DFT results

compound  symmetry  case  functional  phonon thermal conductivity κ$_{ph}$ in the direction where it is highest, from the Boltzmann equation with r2SCAN at 300 K [W m⁻¹ K⁻¹]  Tr(κ$_L$)/3 of the isotopically pure material at 300 K (BTE, r2SCAN functional) [W m⁻¹ K⁻¹]  τ$_{4ph}$⁻¹/τ$_{tot}$⁻¹ for heat-carrying modes (r2SCAN-BTE, T = 300 K) [%]  Λ$_{50}$ at 300 K (phonon BTE, r2SCAN) [nm]  lattice contribution to the thermal conductivity along a at 300 K (Boltzmann transport, r2SCAN functional) [W m⁻¹ K⁻¹]  phonon thermal conductivity along b at 300 K from r²SCAN Boltzmann transport calculations [W m⁻¹ K⁻¹]
YB3O6  Pbcn  temperature: 300  r²SCAN  9.26  6.12  8.0  14.2  3.77  4.73